DFT results

HCOOH* dissociation to COOH* + H* on CO/Mo(321) with 9.0 CO species/nm², in-plane cell area 1.11 nm² / RPBE//rev-vdW-DF2 (remark: the surface itself rearranges; the layer has a lower arrangement that the search missed; the layer rearranges into a higher form than its reference, and a lower one may exist; the search may have missed a lower arrangement of the layer) / forward barrier Ea,fwd, referenced to the adsorbed reactant: 0.36 eV
the reaction HCOOH* → HCOO* + H* on Ir(211) precovered with 12.8 F per nm², 1.09 nm² cell / r2SCAN+rVV10//rev-vdW-DF2 (remark: the same calculation in rev-vdW-DF2 missed its lab check on clean surfaces' barriers; the barrier may be too high, as the path starts above the reactants' lowest state; the layer rearranges into a higher form than its reference, and a lower one may exist) / forward barrier Ea,fwd, referenced to the adsorbed reactant: 1.57 eV / reverse activation barrier from the separately adsorbed products: 1.24 eV / ETS relative to the gas-phase reactant: 0.21 eV / difference in gas-referenced transition-state energy between the covered and clean surfaces (covered − clean): 1.28 eV
reaction Ru(C2H5)Cp(CO)2* → RuCp(CO)2* + C2H5* on Ru(10-11) / rev-vdW-DF2 (remark: this method missed its lab check) / forward barrier Ea,fwd, referenced to the adsorbed reactant: 0.97 eV
CF₃C(O)CC(CF)O(a) → CF₃C(O)CCO(a) + CF(a) on the rhodium (100) surface / optB88-vdW//rev-vdW-DF2 (remark: the same calculation in rev-vdW-DF2 missed its lab check) / forward barrier Ea,fwd, referenced to the adsorbed reactant: 0.88 eV
elementary step Ru(CH₃CH(CH₂)CH₃)F₄* → Ru(CH₃C(CH₂)CH₃)F₄* + H* on the mixed Al/Ru termination of RuAl(110) / r2SCAN+rVV10//rev-vdW-DF2 (remark: the same calculation in rev-vdW-DF2 missed its lab check; the slab's lower magnetic state isn't used) / forward barrier Ea,fwd, referenced to the adsorbed reactant: 0.85 eV
the reaction COH* → OH* + C* on Al-terminated NiAl(100) / r2SCAN+rVV10//rev-vdW-DF2 (remark: the same calculation in rev-vdW-DF2 missed its lab check; the saddle has no imaginary mode on a rigid slab) / forward barrier Ea,fwd, referenced to the adsorbed reactant: 0.22 eV